First-principles data

| Crystal | Symmetry | System | Functional | Remark | Result |
|---|---|---|---|---|---|
| the reaction MoO2I2* → MoOI2* + O* on Mo(321) precovered with 16.2 B per nm² | - | 1.11 nm² cell | optB88-vdW//rev-vdW-DF2 | the same calculation in rev-vdW-DF2 missed its lab check on clean surfaces' barriers; the saddle has no imaginary mode on a rigid slab; the surface itself rearranges; the search may have missed a lower arrangement of the layer | transition-state energy referenced to the vapour-phase reactant -2.82 eV; ΔΔE_TS (covered − clean, each vs. gas phase) 3.92 eV |
| non-crystalline In-Zn oxide of metal composition In:Zn = 1:3 | - | O atom (of a hydroxyl; neighbours In at 2.10 Å (which has 6 O), In at 2.20 Å (5 O), In at 2.32 Å (6 O); H at 0.973 Å; 0.97 Å from the defect) at interstitial H (charge +1; as a hydroxyl; nearest metals Zn at 2.3 Å, In at 2.5 Å, In at 2.5 Å, In at 2.7 Å and In at 2.8 Å) | r2SCAN with a full core hole | such values missed their lab check; a learned potential made the glass | O K-edge absorption onset shift relative to the same atom without the defect 2.20 eV; O K-edge XAS centroid shift vs. the same atom in the defect-free structure 0.94 eV |
| AlN | - | P-on-N substitution, net spin 1 μB at charge +1 and 0 μB at charge 0 | r2SCAN | this method missed its lab check | donor level (0/1+) above Ev 0.48 eV; donor ionization energy (0/1+) 4.43 eV |
| a 4-atom Re cluster on Pt(111) | - | lowest form found, unreacted with the surface | r2SCAN+rVV10 | this method missed its lab check; the program warned about an electronic state | energy gain per atom on clustering of isolated adatoms (positive if clustering is favourable) 1.06 eV; adatom detachment energy (one atom, final state an isolated adatom) 1.70 eV; ΔE per atom relative to bulk metal 1.69 eV; Eb = (E_slab + n E_atom − E_cluster/slab)/n 6.27 eV; energy to split into supported clusters of 2 and 2 atoms 2.24 eV |
| Mo2C | Pbcn, No. 60 | Hf-on-Mo substitution, rich limits set by the pure elements or spontaneous vacancies, ignoring other compounds | r2SCAN | not checked against measurements | Hf impurity formation energy in the Mo-rich limit, referenced to bulk Hf -1.14 eV; Hf impurity formation energy in the C-rich limit, referenced to bulk Hf -1.39 eV |
| silicon monovacancy near the interface of SiO2 with the (111) face of silicon | - | 0.9 Å into the Si from interface 1, at a site bonded to 1 O + 3 Si, Fermi level at the VBM of Si, against Si | HISS | one site in one model; includes a wider rearrangement of the stack; its rebonding leaves an atom further out short of a bond; a broken-symmetry spin state; not checked against measurements | defect formation energy E_f for q = 0 3.47 eV |
| amorphous phase of Y2O3 | - | reaction Y-O + NH3 → Y-NH2 + H-O of one molecule with one Y-O bond, at one 2.44 Å bond picked as typical, with the attacked Y bonded to 6 O, and the leaving O to 4 Y at angles of 100°, 106° and 142° to the bond | r2SCAN+rVV10 | this method missed its lab check on reaction energies; a learned potential made the glass; other bonds change too; the search is unsure in glasses with a metal; the attacked bond doesn't fully break; counted from a lower form of the glass | reaction free energy (25 °C, 1 bar of each gas) 1.00 eV; reaction free energy (400 °C, 1 bar of each gas) 1.64 eV; reaction free energy (900 °C, 1 bar of each gas) 2.46 eV |
| Ta2N | P-31m, No. 162 | In-on-N substitution, the lowest of the inequivalent sites, rich limits set by the pure elements or spontaneous vacancies, ignoring other compounds | PBEsol on r2SCAN geometries | not checked against measurements | In impurity formation energy in the Ta-rich limit, referenced to bulk In 7.46 eV; In impurity formation energy in the N-rich limit, referenced to bulk In 10.63 eV |
| the aqueous cleavage of the Si-N bond of Si(NH2)F2-NHSiH3 (a cluster model of silicon nitride) by H3PO4 with H3O⁺ | - | 3 further explicit waters, etchant at 1 mol/L, its parts already together, an alternative to the lowest path found, associative path | r2SCAN-D4/SMD//B3LYP-D4 | this method missed its lab check; ωB97M-V's Si-N barriers are far below those from measured etch rates | free energy of activation ΔG_act (25 °C, max. rise from reactants or any prior minimum) 53.0 kJ/mol |
| monoclinic HfO2 | P21/c | In on Hf's site next to interstitial H, net spin 1 μB at charge -1 and 0 μB at charge -2, in a metastable form at charge -1 | r2SCAN | one charge is never the lowest (negative U); the pair isn't bound at some charges; the host also self-traps holes; such values missed their lab check | spectral width of the emission at T = 0 K (h⁺ capture, initial q = -2) 0.51 eV |
| the aqueous cleavage of the Si-O bond of Si(CH3)F2-OSiH3 (a cluster model of a low-k organosilicate) by water (helped by H3PO4) | - | 3 further explicit waters, etchant at 1 mol/L, associative path | PBE0-D3(BJ)/SMD//B3LYP-D4 | this method missed its lab check | G_rel of the reactant complex (RC) at 25 °C, with the infinitely separated reactants set to zero 24.3 kJ/mol; ΔG_TS1 relative to the sum of the isolated reactants (Si–O bond making, T = 25 °C) 59.1 kJ/mol; G_rel of the 1st intermediate (adduct, T = 25 °C, referenced to separated reactants) 52.0 kJ/mol; ΔG(IM2) relative to isolated reactants (adduct, T = 25 °C) 55.4 kJ/mol; G(TS3, Si-O breaking + H transfer) − G(separated reactants) at 25 °C 55.9 kJ/mol; Gibbs free energy change from the separated reactants to the product complex at 25 °C 29.8 kJ/mol |
| rutile SnO2 | P4_2/mnm, No. 136 | Zn-on-Sn substitution, net spin 1 μB at charge -1 and 0 μB at charge -2 | HISS | such values missed their lab check | reorganization energy in charge state -1, from the optimized geometry of charge state -2 1.38 eV; Huang–Rhys factor in charge state -1, starting from the geometry of charge state -2 44; effective phonon frequency ħΩ for charge state -1 in the -1/-2 configuration coordinate diagram 27 meV; reorganization energy in charge state -2, from the optimized geometry of charge state -1 1.44 eV; Huang–Rhys factor in charge state -2, starting from the geometry of charge state -1 41; effective phonon frequency ħΩ for charge state -2 in the -1/-2 configuration coordinate diagram 31 meV |